DFT results

r2SCAN with HSE06 band edges gives a lanthanum-on-strontium antisite in SrLaInO₄ (Pca2₁) an E(−1/+1) - E_VBM of 4.12 eV and an E_CBM - E(−1/+1) of 0.19 eV.

r2SCAN with HSE06 band edges gives a zinc-site vacancy in Cu₂ZnSiS₄ (Pmn2₁) (remark: further charges may be stable) an E(−2/−1) - E_VBM of 0.44 eV and an E_CBM - E(−2/−1) of 2.23 eV.

HSE predicts that a fluorine dopant on an oxygen site in ZnGa₂O₄ (Imma) (Wyckoff position 8h (0, 0.01, 0.24)) has an E(0/+1) - E_VBM of 3.34 eV and an E_CBM - E(0/+1) of 0.03 eV.

HSE gives Mg on Al's site in CaAl2SiO6 (Cc) (site 4a at 0.01 0.41 0.52) an E(−1/0) - E_VBM of 1.12 eV and an E_CBM - E(−1/0) of 5.53 eV.

r2SCAN with HSE06 band edges predicts that hydrogen in an interstitial position in CsTaB₂O₆ (Pmn2₁) has an E(−1/+1) - E_VBM of 3.85 eV and an E_CBM - E(−1/+1) of 1.08 eV.

HSE gives an oxygen dopant on an arsenic site in wurtzite AlAs an E(0/+1) - E_VBM of 1.37 eV, an E_CBM - E(0/+1) of 1.02 eV, an E(−1/0) - E_VBM of 1.38 eV and an E_CBM - E(−1/0) of 1.01 eV.

HSE predicts that N on S's site in Sr4Se3S (P4/mmm) has an E(−1/0) - E_VBM of 1.60 eV and an E_CBM - E(−1/0) of 1.50 eV.

r2SCAN+rVV10 with HSE06 band edges gives an antimony-site vacancy in ZnSnSb₂ (I-42d) an E(−1/0) - E_VBM of 0.02 eV and an E_CBM - E(−1/0) of 0.56 eV.